Calculated properties

compound  symmetry  case  functional  result
monoclinic Hg<sub>2</sub>CdTe<sub>3</sub>  Cc  temperature: 300, mass of: Cd, mass: 200.6  Boltzmann equation in r2SCAN+rVV10, with Cd's mass set to 200.6  mean width of the phonons, as a share of their frequency, at 300 K by the Boltzmann equation in r2SCAN, with one element's mass changed 5.80 %; share of the heat-carrying phonons' scattering that is by four-phonon collisions at 300 K by the Boltzmann equation in r2SCAN, with one element's mass changed 49.9 %; free path beyond which half of the heat is carried at 300 K by the Boltzmann equation in r2SCAN, with one element's mass changed 9.7 nm
cubic ordered Ga<sub>0.75</sub>Al<sub>0.25</sub>Sb  P-43m  -  r2SCAN+rVV10  formation energy -0.21 eV/atom
inverse perovskite Pr<sub>3</sub>SnN  -  -  r2SCAN+rVV10  density 7.22 g/cm³; energy above competing phases -31 meV/atom; states at Fermi level 0.57 per eV per atom
monoclinic Ca<sub>2</sub>InTaO<sub>6</sub>  P2<sub>1</sub>/c  -  r2SCAN, from the elastic constants  longitudinal sound speed of a polycrystal 6.65 km/s; shear sound speed of a polycrystal 3.67 km/s; Debye temperature from the elastic constants 525 K
chalcopyrite LiAlTe<sub>2</sub>  -  -  r2SCANh  net magnetic moment 0.00 μB/atom
sinoite (Si<sub>2</sub>ON<sub>2</sub>)  -  -  optB86b-vdW  net magnetic moment 0.00 μB/atom
trigonal Ra<sub>3</sub>Si<sub>6</sub>O<sub>9</sub>N<sub>4</sub>  P3  -  HSE06  computed band gap 5.66 eV
orthorhombic HfV<sub>2</sub>O<sub>6</sub>  Pbcn  -  HSE06  computed least direct gap 2.21 eV; density 6.84 g/cm³; energy above competing phases 30 meV/atom